At the r2SCAN level, Co₉₀B₁₀ glass (at.%) (remark: a learned potential made the glass) shows a gravimetric density of 8.666 g/cm³, a mean number of nearest neighbours of 12.4, a mean bond length ⟨d⟩ of 2.453 angstrom and a formation energy relative to the pure elements of 0.0811 eV/atom.

According to r²SCAN with HSE06's shift, Si₆Sb₅Te₄₉Se₄₀ glass (remark: a learned potential made the glass) has a refractive index at 1550 nm of 4.079.

According to r2SCAN, 71ZrO₂·29Nb₂O₅ glass (remark: a learned potential made the glass) has a DC dielectric constant of 21.9.

According to a learned potential, amorphous Mg65Si35 oxide has a specific mass of 2.784 g/cm³, a number density of atoms of 83.43 atoms/nm³ and a mean coordination number (CN) of cations of 4.575.